DFT results

crystal  symmetry  functional  result
HfCr2N  P4/nmm  optB88-vdW  electronic density of states near the Fermi level (within about 0.2 eV) 0.545 states/eV per atom
LuTiNO2  I212121  DFT (r2SCAN)  ΔE_f -2.9 eV per atom
HgPbS2  P-4m2  DFT (r2SCAN)  V/N 31 Å³ per atom
TiV2CN2  Cm  hybrid DFT (HSE06)  calculated bandgap energy 0.0 eV